DFT results

With r²SCAN+rVV10 with spin–orbit coupling, we obtain for a single nickel atom adsorbed on a suspended InSe monolayer (remark: the same atoms are lower as another defect; such values missed their lab check) a (1+/0) thermodynamic transition level above the valence band edge of 1.49 eV, a donor ionization energy (1+/0) of 0.56 eV, a charge-state transition energy E(+1/0) on the absolute vacuum scale of -4.75 eV, an acceptor ionization energy (0/1-) of 1.54 eV, a (0/1-) thermodynamic transition level below the conduction band edge of 0.51 eV and a charge-state transition energy E(0/-1) on the absolute vacuum scale of -4.70 eV.
With DD-RSH-CAM, we obtain for an As_{i} center in 4H-SiC (P63mc, No. 186) (remark: a lower state may be missing; the guest may have taken a host atom's site; this method missed its lab check) a (2+/1+) thermodynamic transition level above the valence band edge of 1.53 eV, a (2+/1+) thermodynamic transition level below the conduction band edge of 1.81 eV, a (1+/0) thermodynamic transition level above the valence band edge of 1.97 eV, a donor ionization energy (1+/0) of 1.37 eV, an acceptor ionization energy (0/1-) of 2.86 eV and a (0/1-) thermodynamic transition level below the conduction band edge of 0.48 eV.
With DD-r²SCAN, we obtain for the (Mg_{Si}–V_{N}) defect complex in β-Si3N4 (P63/m, No. 176) (3-fold Si-coordinated N site, mean distance 1.73 Å, total magnetic moment 0 μB for q = +1 and 1 μB for q = 0) (remark: one charge is never the lowest (negative U)) a (1+/0) thermodynamic transition level above the valence band edge of 2.17 eV and a donor ionization energy (1+/0) of 4.78 eV.
Calculations on Ge on Si's site next to interstitial H in diamond cubic Si (Fd-3m) (net spin 1 μB at charge 0 and 0 μB at charge -1, in a metastable form at charge 0) with DFT-HSE06 (remark: one charge is never the lowest (negative U)) yield an acceptor ionization energy (0/1-) of 0.43 eV and a (0/1-) thermodynamic transition level below the conduction band edge of 0.71 eV.
Calculations on a Cu_{i} center in Y3Al5O12 garnet with DD-RSH-CAM (remark: a lower state may be missing; less sure for a partly filled d or f shell; the host's gap may be too wide; this method missed its lab check) yield a (2+/1+) thermodynamic transition level above the valence band edge of 4.30 eV, a (2+/1+) thermodynamic transition level below the conduction band edge of 3.79 eV, a (1+/1-) thermodynamic transition level above the valence band edge of 7.54 eV and a (1+/1-) thermodynamic transition level below the conduction band edge of 0.55 eV.
Calculations on a Ga_{i} center in monoclinic Ga2O3 (spin state with total moment 0 μB for defect charge +3 and 1 μB for defect charge +2) with DFT-HSE06 (remark: one charge is never the lowest (negative U)) yield a (3+/2+) thermodynamic transition level above the valence band edge of 3.64 eV and a (3+/2+) thermodynamic transition level below the conduction band edge of 0.56 eV.
With HSEsol, we obtain for C on Si's site next to interstitial Cu in α-quartz SiO2 (P3221) (in its lowest form at each charge) (remark: not checked against measurements) a (2+/1+) thermodynamic transition level above the valence band edge of 1.84 eV, a pressure dependence of the (+2/+1) level above EV, d(ET − EV)/dP of -88 meV/GPa and a pressure coefficient of EC − ε(+2/+1) of 192 meV/GPa.
With DFT-HSE06, we obtain for Co on Pd's site in free-standing monolayer PdSe2 (pentagonal) (remark: such values missed their lab check) a (1+/0) thermodynamic transition level above the valence band edge of -0.04 eV, a donor ionization energy (1+/0) of 2.25 eV, a charge-state transition energy E(+1/0) on the absolute vacuum scale of -6.01 eV, an acceptor ionization energy (0/1-) of 2.23 eV, a (0/1-) thermodynamic transition level below the conduction band edge of -0.01 eV and a charge-state transition energy E(0/-1) on the absolute vacuum scale of -3.75 eV.
Calculations on substitutional zirconium on the nitrogen sublattice of an unsupported β-ZrNCl monolayer with r²SCAN+rVV10 with spin–orbit coupling (remark: a shallow level, mostly set by the cell's size; depends on the cell's size; the same atoms are lower as another defect; such values missed their lab check) yield a (1+/0) thermodynamic transition level above the valence band edge of 1.88 eV, a donor ionization energy (1+/0) of 0.31 eV and a charge-state transition energy E(+1/0) on the absolute vacuum scale of -5.07 eV.
Calculations on a Zn_{i} center in alpha-As2Te3 with DD-RSH-CAM (remark: a lower state may be missing; spin-orbit coupling matters here, and is left out; this method missed its lab check) yield a (2+/0) thermodynamic transition level above the valence band edge of 0.31 eV and a (2+/0) thermodynamic transition level below the conduction band edge of 0.30 eV.
Calculations on La on Si's site in HfSiO4 (I41/amd) with DD-RSH-CAM (remark: less sure for a partly filled d or f shell; a charge may not be stable; this method missed its lab check) yield a (3+/2+) thermodynamic transition level above the valence band edge of 1.59 eV, a (3+/2+) thermodynamic transition level below the conduction band edge of 7.27 eV, a (2+/1+) thermodynamic transition level above the valence band edge of 1.74 eV, a (2+/1+) thermodynamic transition level below the conduction band edge of 7.13 eV, a (1+/0) thermodynamic transition level above the valence band edge of 3.19 eV and a donor ionization energy (1+/0) of 5.67 eV.
With dielectric-dependent range-separated hybrid r²SCAN, we obtain for Zr substituting for Mo adjacent to V_Te in free-standing monolayer 2H-MoTe2 (remark: such values missed their lab check) a (1-/2-) thermodynamic transition level above the valence band edge of 1.49 eV, a (1-/2-) thermodynamic transition level below the conduction band edge of 0.41 eV and a charge-state transition energy E(-1/-2) on the absolute vacuum scale of -3.91 eV.
With DD-RSH-CAM, we obtain for Zr on Sc's site in cubic Sc2O3 (Ia-3) (on the 8a site with 6 O neighbours at a mean 2.12 Å) (remark: less sure for a partly filled d or f shell; the host's gap may be too wide; this method missed its lab check) a (1+/0) thermodynamic transition level above the valence band edge of 5.97 eV, a donor ionization energy (1+/0) of 1.31 eV, an acceptor ionization energy (0/1-) of 6.26 eV and a (0/1-) thermodynamic transition level below the conduction band edge of 1.01 eV.
With DFT-r2SCAN, we obtain for the (B_{Al}–C_{N}) defect complex in AlN (most stable configuration of each charge state) (remark: not checked against measurements) an acceptor ionization energy (0/1-) of 1.50 eV, a pressure dependence of the (0/-1) level above EV, d(ET − EV)/dP of 4 meV/GPa and a pressure coefficient of EC − ε(0/-1) of 38 meV/GPa.
With DD-PBE0 on r²SCAN geometries, we obtain for an extra Ag atom in amorphous SiO2 (mean over cells' lowest sites) (remark: not checked against measurements; a learned potential made the glass; an electronic state is unsure; this method may prefer other sites) a (2+/1+) thermodynamic transition level above the valence band edge of 0.35 eV.
Calculations on a H_{i} center in tetragonal perovskite BaTiO3 with HSE06 + a hydrogenic model with r²SCAN's band mass (remark: the perfect host is probably unstable at 0 K; a lower state may be missing; the host's gap is unsure) yield a (1+/0) thermodynamic transition level above the valence band edge of 3.37 eV and a donor ionization energy (1+/0) of 0.00 eV.
With DFT-r2SCAN, we obtain for N on O's site in amorphous In-Ga oxide (In:Ga = 1:5) (at an O site originally bonded to Ga at 1.84 Å, Ga at 1.84 Å, Ga at 1.92 Å) (remark: a learned potential made the glass; not checked against measurements, and a related check on crystals missed; one site in one model; includes a lasting rearrangement of the glass) a (1+/1-) thermodynamic transition level above the valence band edge of 1.23 eV.
Calculations on a Cl_{i} center in Zn2SnO4 (P4122, No. 91) with r²SCAN with HSE06 band edges (remark: a lower state may be missing; the host's gap may be too narrow) yield a (1+/1-) thermodynamic transition level above the valence band edge of 2.72 eV and a (1+/1-) thermodynamic transition level below the conduction band edge of 0.55 eV.
Calculations on Ru on Zr's site in ZrO2 (Pca21) with DD-RSH-CAM (remark: less sure for a partly filled d or f shell; a charge may not be stable; the carriers may be the host's own) yield a (3+/2+) thermodynamic transition level above the valence band edge of 0.91 eV and a (3+/2+) thermodynamic transition level below the conduction band edge of 5.55 eV.
With PBEsol on r²SCAN geometries, we obtain for an additional molybdenum atom in the amorphous Nb2O5 matrix (average of the lowest-energy sites of the cells) (remark: not checked against measurements; a learned potential made the glass) a (6+/5+) thermodynamic transition level above the valence band edge of 1.85 eV, a (5+/2+) thermodynamic transition level above the valence band edge of 2.24 eV, a (2+/1+) thermodynamic transition level above the valence band edge of 2.27 eV and a (1+/0) thermodynamic transition level above the valence band edge of 2.46 eV.
With PBEsol on r²SCAN geometries, we obtain for an additional gallium atom in the amorphous Si3N4 matrix (average of the lowest-energy sites of the cells) (remark: not checked against measurements; a learned potential made the glass; the guest binds to a flaw of the glass in some cells; charge or spin leaves the guest in some cells) a (1+/0) thermodynamic transition level above the valence band edge of 2.08 eV.
Calculations on C on Te's site in α-GeTe (R3m) with DD-RSH-CAM + a hydrogenic model with r²SCAN's band mass (remark: spin-orbit coupling matters here, and is left out; this method missed its lab check) yield an acceptor ionization energy (0/1-) of 0.00 eV, a (0/1-) thermodynamic transition level below the conduction band edge of 0.55 eV, a (1-/2-) thermodynamic transition level above the valence band edge of 0.00 eV and a (1-/2-) thermodynamic transition level below the conduction band edge of 0.55 eV.
With DFT-HSE06, we obtain for S-substitutional Sb in freestanding ML 1T-SnS2 (remark: the same atoms are lower as another defect; such values missed their lab check) a (2+/1+) thermodynamic transition level above the valence band edge of 0.42 eV, a (2+/1+) thermodynamic transition level below the conduction band edge of 2.10 eV, a charge-state transition energy E(+2/+1) on the absolute vacuum scale of -7.02 eV, a (1+/0) thermodynamic transition level above the valence band edge of 1.34 eV, a donor ionization energy (1+/0) of 1.18 eV and a charge-state transition energy E(+1/0) on the absolute vacuum scale of -6.10 eV.
Calculations on interstitial N in monoclinic HfO2 (P21/c) (net spin 0 μB at charge +3 and 1 μB at charge +2) with DFT-r2SCAN (remark: this method missed its lab check) yield a (3+/2+) thermodynamic transition level above the valence band edge of 0.23 eV and a (3+/2+) thermodynamic transition level below the conduction band edge of 4.36 eV.